DFT results

- Co-Pt-Cu compound CoPtCu2 (No. 139): DFT (PBEsol) E_form 0.05 eV/atom
- ordered InAs0.4Sb0.6 (No. 8): PET-MAD-S 1.6+D3(BJ) (machine-learned potential) E_form -0.26 eV/atom
- cesium tin bismuth antimonide Cs6Sn2BiSb5 (No. 1): DFT (PBEsol) (remark: doubtful: it relaxed to a cell whose proportions differ from the given one's by over 8%) E_form -0.39 eV/atom
- InAl4AsPSb3 (No. 8): PET-MAD-S 1.6+D3(BJ) (machine-learned potential) E_form -0.33 eV/atom
- Nb2TeSeS2 (No. 6): HSE06+D3(BJ) (remark: doubtful: it includes the strain energy of another functional's geometry) E_form -0.94 eV/atom
- LaYZn4Ga4 (Cmmm): SOGGA11 E_form -0.47 eV/atom
- CsRbH2Br2Cl2 (No. 5): PET-OMat-S (machine-learned potential) E_form -1.31 eV/atom
- Ta4MnSi (P4/mcc): DFT-LDA (remark: doubtful: it includes the strain energy of another functional's geometry) E_form -0.28 eV/atom
- Y-Pd-Ga compound Y2Pd2Ga (No. 127): DFT (r2SCAN) E_form -0.87 eV/atom
- YSc2In2N5 (I4/mmm): PET-OMAD-S (machine-learned potential) E_form -1.09 eV/atom
- W-Ir-Co compound W2Ir3Co3 (No. 187): DFT (r2SCAN) (remark: doubtful: it includes the strain energy of another functional's geometry) E_form -0.15 eV/atom
- CaAlGeO4F (C2/c): SevenNet-l3i5 (machine-learned potential) E_form -2.72 eV/atom
- TlInCdGeSe4 (I222): rMS-RPBEl E_form -0.33 eV/atom
- BaAu2Ga2 (I4/mmm): r2SCAN+D3(BJ)-ATM+SOC E_form -0.63 eV/atom
- Ca-Co-Sn compound CaCo2Sn2 (No. 139): PET-OMat-S (machine-learned potential) E_form -0.18 eV/atom
- indium aluminum arsenide In5AlAs6 (No. 146): DFT (r2SCAN) E_form -0.42 eV/atom
- tantalum niobium telluride Ta3Nb2Te4 (No. 8): hybrid DFT (HSE06) E_form -0.35 eV/atom
- GeSi8C (Cm): DFT-LDA (remark: doubtful: it includes the strain energy of another functional's geometry) E_form 0.12 eV/atom
- vanadium nickel silicide V2NiSi2 (No. 12): DFT (PBEsol) E_form -0.54 eV/atom
- SrCuPtGe2 (I-4m2): r2SCAN+SOC E_form -0.59 eV/atom
- tantalum niobium vanadium nitride Ta3Nb2V2N7 (No. 156): N12 (remark: doubtful: it includes the strain energy of another functional's geometry) E_form -1.06 eV/atom
- Ag-Pt-Cu-Al compound AgPt3Cu2Al10 (No. 38): MACE-MPA-0 (machine-learned potential) E_form -0.36 eV/atom
- MgRuO3 (P6322): DFT (PBEsol) E_form -1.61 eV/atom
- Fe-Pt-Ni compound FePtNi2 (No. 119): MACE-MPA-0 (machine-learned potential) E_form -0.17 eV/atom
- Pt-Ag compound Pt4Ag (No. 166): DFT (r2SCAN) E_form -0.01 eV/atom
- Mg4Cd6Se3STe6 (No. 5): SevenNet-0 (machine-learned potential) E_form -0.71 eV/atom
- In3Al2P2N2As (No. 6): DFT (r2SCAN) E_form -0.35 eV/atom
- cesium palladium telluride Cs2PdTe2 (No. 55): DFT (r2SCAN) E_form -0.99 eV/atom
- Y-Sc-Ti-Pt compound Y2ScTi3Pt3 (No. 38): SevenNet-l3i5 (machine-learned potential) E_form -0.87 eV/atom
- Nb-Fe compound Nb8Fe (No. 69): MACE-MPA-0 (machine-learned potential) E_form 0.00 eV/atom
- BaCaCu2Si2 (P-3m1): hybrid DFT (HSE06) (remark: doubtful: it includes the strain energy of another functional's geometry) E_form -0.29 eV/atom
- BiSb7O14 (No. 1): DFT (PBEsol) E_form -1.42 eV/atom